Calculated properties

- clean C54-TiSi2(001) slab, surface Ti atom (bonded to 8 Si, and to N of the adsorbate; level with the adsorbate-free surface's top heavy atom) beside intact adsorbed NH3, coverage 0.64 per nm²: r²SCAN ΔSCF on r²SCAN+rVV10 geometries (remark: its lab check passed, but had no case like this; the thin slab distorts; the surface is metastable, as it has a lower form; its calibration, in a metal, may not carry over) core-level Ti 2p3/2 binding energy (from the Fermi level, calibrated to one measured line) 454.01 eV
- bare TiN(100), surface Ti atom (bonded to 5 N, and to Si of the adsorbate; 0.1 Å below the adsorbate-free surface's top heavy atom) beside reacted SiCl4 (split into Cl3Si (on Ti) and Cl (on Ti)), coverage 0.86 per nm²: r²SCAN ΔSCF on r²SCAN+rVV10 geometries (remark: its lab check passed, but had no case like this; its calibration, in a metal, may not carry over; other products may be lower) core-level Ti 2p3/2 binding energy (from the Fermi level, calibrated to one measured line) 454.77 eV